Computed values

Task: estimate the transition-state theory on optB88-vdW//r2SCAN+rVV10 (no better than guessing on published processes) result for the initial uptake of (1-ethyl-1,4-cyclohexadiene)(ethylbenzene)ruthenium after the inhibitor acetic acid (100 Pa; a full layer wherever it stays) on clean TiN(100) versus amorphous SiO2 with a surface OH density of 4.1 per nm² (precursor at 10 Pa) (remark: r2SCAN+rVV10 missed its lab check on sticking probabilities; first steps on ideal surfaces, not a film's selectivity; one patch of a glass that a learned potential made; the reference surface relaxed to a lower form; the slab has a lower form; this approach missed its lab check on selectivity; uptake on SiO2 is rough; uptake on TiN(100) may be too low).
Answer: orders of magnitude in uptake-rate ratio, TiN(100) over SiO2, at 150 °C -31.0